NaAc2FeO6 (Fm-3m)
functional: DFT-r2SCAN
remark: not the ground state; doubtful
hole mass (harmonic mean over directions): 2.411 m_e